Simulation summary

r2SCAN predicts that an N vacancy close to the Si3N4/Al0.25Ga0.75N interface for the two polar orientations of Al0.25Ga0.75N (1.5 Å into the amorphous Si3N4 from interface 1, the metal face, (0001), of Al0.25Ga0.75N against Si3N4, total charge +1, reaction: the N vacancy + H2 → 2 H on its cations) (remark: one path at one site in one model; the bonds that change differ from those named; not checked against measurements) has a forward barrier of 0.54 eV, a reverse barrier of 1.00 eV and a reaction energy (final less initial state) of -0.46 eV.
r2SCAN gives a threefold-coordinated Si atom with one dangling bond and three Si neighbours, near the interface between HfO2 and Si(001) (0.6 Å into the Si from interface 1, the upper (001) face of Si against HfO2, total charge 0, reaction: Si-H → bare Si + H on a nearby anion) (remark: one path at one site in one model; the same calculation in HSE06 missed its lab check) a forward barrier of 0.94 eV.
HISS predicts that a Ge dangling bond (O_3≡Ge•) near the nitrided GeO2/Ge(001) interface (5.1 Å into the amorphous GeO2 from interface 1, total charge 0, reaction: Ge• + HF → Ge-F + H) (remark: one path at one site in one model; the released atom ends up bonded, not free; an end point may not be fully relaxed; more than one step, with one saddle converged; not checked against measurements) has a forward barrier of 1.81 eV.
HSE06 predicts that an intact Si-O bond near the HfO2/SiO2/Si(110) interface (1.0 Å into the amorphous SiO2 from interface 1, the upper (110) face of Si against SiO2, total charge 0, reaction: among the atoms of Si-O + H2, a step that breaks H-H and forms O-H and Si-H) (remark: one path at one site in one model; a more direct path may be much lower; may include a change elsewhere in the stack; the reactants have a lower arrangement; not checked against measurements) has a forward barrier of 1.33 eV.
LC-ωPBE gives the •Ga≡As3 defect near the Al2O3/In0.5Ga0.5As(110) interface (1.2 Å into the In0.5Ga0.5As from interface 1, the upper (110) face of In0.5Ga0.5As against Al2O3, total charge 0, reaction: Ga• + NH3 → Ga-NH2 + H) (remark: one path at one site in one model; the dangling bond's spin starts on another atom; the released atom ends up bonded, not free; not checked against measurements) a forward barrier of 1.30 eV, a reverse barrier of 1.89 eV and a reaction energy (final less initial state) of -0.60 eV.
r2SCAN+rVV10 gives a Si dangling bond backed by two O and one Si near the SiO2/Si(110) interface (1.4 Å into the amorphous SiO2 from interface 1, total charge 0, reaction: Si-H + NH3 → Si-NH2 + H2) (remark: one path at one site in one model; an end point may not be fully relaxed; more than one step, with one saddle converged; the path dips below its start; not checked against measurements) a forward barrier of 0.84 eV.
HISS gives an O-vacancy defect near the SiO2–4H-SiC(11-20) interface (0.0 Å into the amorphous SiO2 from interface 1, total charge +1, reaction: Si-H-Si → Si-Si + H on a nearby anion) (remark: one path at one site in one model; not checked against measurements) a forward barrier of 1.99 eV, a reverse barrier of 2.00 eV and a reaction energy (final less initial state) of -0.01 eV.
HSE06 gives near-interface trivalent germanium (two Ge back bonds, one O back bond), HfO2 on Ge(001) (0.4 Å into the Ge from interface 2, the lower (001) face of Ge against HfO2, total charge 0, reaction: Ge-H → H in one of that atom's back bonds) (remark: one path at one site in one model; not checked against measurements) a forward barrier of 1.52 eV, a reverse barrier of 0.59 eV and a reaction energy (final less initial state) of 0.93 eV.
r2SCAN gives V_O near the a-HfO2/a-SiO2 interface, model 2 (1.2 Å into the amorphous SiO2 from interface 1, total charge 0, reaction: Si-Si + H2O → Si-OH + H-Si) (remark: one path at one site in one model; not checked against measurements) a forward barrier of 2.01 eV, a reverse barrier of 2.28 eV and a reaction energy (final less initial state) of -0.27 eV.
HSE06 gives V_N near the Al0.25Ga0.75N/GaN(0001) interface, with the Al0.25Ga0.75N pseudomorphic (1.0 Å into the Al0.25Ga0.75N from interface 1, the Ga face, (0001), of GaN against Al0.25Ga0.75N, total charge +1, reaction: the N vacancy + H2 → 2 H on its cations) (remark: one path at one site in one model; not checked against measurements) a forward barrier of 0.18 eV, a reverse barrier of 1.94 eV and a reaction energy (final less initial state) of -1.77 eV.